* baddeleyite (ZrO2), Pd-for-Zr substitution, charge -1, spin 1/2, about C1 symmetry, nucleus: Pd with 6 O at 1.97 to 2.25 Å, part of the defect and with the most spin: HSE06 (remark: transition-metal guests' couplings missed their lab check; the orbital term is left out, and may be large) anisotropic hyperfine parameter b for ¹⁰⁵Pd (A∥ = a + 2b) -37.8 MHz